Computed values

Task: estimate the PET-OMat-S (machine-learned potential) result for Ni2AsBi [P-6m2] (remark: without LO-TO splitting).
Answer: highest optical phonon frequency at Γ 258 cm^-1